First-principles data

SnGe2O6 in P-31m; DD-r2SCANH with spin-orbit coupling; excess of the smallest direct bandgap over the fundamental bandgap at the DD-r2SCANH level 0.03 eV
TaBiSr₂O₆ in P2₁/c, #14; DD-r2SCANH with spin-orbit coupling; excess of the smallest direct bandgap over the fundamental bandgap at the DD-r2SCANH level 0.10 eV
monoclinic NbAlO₄; DD-r2SCANH with spin-orbit coupling; excess of the smallest direct bandgap over the fundamental bandgap at the DD-r2SCANH level 0.24 eV
LuAlB₂O₆ in R3̄, #148; DD-r2SCANH with spin-orbit coupling; excess of the smallest direct bandgap over the fundamental bandgap at the DD-r2SCANH level 0.14 eV
PbZnS₄C₄N₄ in C2, #5; DD-r2SCANH with spin-orbit coupling; excess of the smallest direct bandgap over the fundamental bandgap at the DD-r2SCANH level 0.03 eV
CsBrF in I4/mmm, #139; DD-r2SCANH with spin-orbit coupling; excess of the smallest direct bandgap over the fundamental bandgap at the DD-r2SCANH level 0.00 eV
Sr2NI in R-3m; DD-r2SCANH with spin-orbit coupling; excess of the smallest direct bandgap over the fundamental bandgap at the DD-r2SCANH level 0.00 eV
GaSbO4 in I41md; DD-r2SCANH with spin-orbit coupling; excess of the smallest direct bandgap over the fundamental bandgap at the DD-r2SCANH level 0.00 eV
GaKO₂ in Ima2, #46; DD-r2SCANH with spin-orbit coupling; excess of the smallest direct bandgap over the fundamental bandgap at the DD-r2SCANH level 0.00 eV
zircon-type VLuO₄; DD-r2SCANH with spin-orbit coupling; excess of the smallest direct bandgap over the fundamental bandgap at the DD-r2SCANH level 0.00 eV
Ca₂H₃I in P3̄m1, #164; DD-r2SCANH with spin-orbit coupling; excess of the smallest direct bandgap over the fundamental bandgap at the DD-r2SCANH level 0.74 eV
matlockite-type CaBrF; DD-r2SCANH with spin-orbit coupling; excess of the smallest direct bandgap over the fundamental bandgap at the DD-r2SCANH level 0.00 eV
Ac2NbO4N in Pnma; DD-r2SCANH with spin-orbit coupling; excess of the smallest direct bandgap over the fundamental bandgap at the DD-r2SCANH level 0.11 eV
Cs2NaBiBr6 in Fm-3m; DD-r2SCANH with spin-orbit coupling; excess of the smallest direct bandgap over the fundamental bandgap at the DD-r2SCANH level 0.31 eV
AgLuS₂ in I4₁md, #109; DD-r2SCANH with spin-orbit coupling; excess of the smallest direct bandgap over the fundamental bandgap at the DD-r2SCANH level 1.39 eV
PdRb₃H₃ in P4/mmm, #123; DD-r2SCANH with spin-orbit coupling; excess of the smallest direct bandgap over the fundamental bandgap at the DD-r2SCANH level 0.26 eV
Al₂Tl₂Sb₂O₇ in P3̄m1, #164; DD-r2SCANH with spin-orbit coupling; excess of the smallest direct bandgap over the fundamental bandgap at the DD-r2SCANH level 0.15 eV
ZnCaF₄ in I4₁/a, #88; DD-r2SCANH with spin-orbit coupling; excess of the smallest direct bandgap over the fundamental bandgap at the DD-r2SCANH level 0.00 eV
ScBaRbH₆ in P6̄, #174; DD-r2SCANH with spin-orbit coupling; excess of the smallest direct bandgap over the fundamental bandgap at the DD-r2SCANH level 0.36 eV
AlLiSi₂O₆ in C2/c, #15; DD-r2SCANH; excess of the smallest direct bandgap over the fundamental bandgap at the DD-r2SCANH level 0.10 eV
Ac₂O₂Te in P3̄m1, #164; DD-r2SCANH with spin-orbit coupling; excess of the smallest direct bandgap over the fundamental bandgap at the DD-r2SCANH level 0.12 eV
MgRb₂H₄ in Pnma, #62; DD-r2SCANH with spin-orbit coupling; excess of the smallest direct bandgap over the fundamental bandgap at the DD-r2SCANH level 0.01 eV
BiLaO₂Se in I4mm, #107; DD-r2SCANH with spin-orbit coupling; excess of the smallest direct bandgap over the fundamental bandgap at the DD-r2SCANH level 0.12 eV
GaY₂SbO₇ in Imma, #74; DD-r2SCANH with spin-orbit coupling; excess of the smallest direct bandgap over the fundamental bandgap at the DD-r2SCANH level 0.00 eV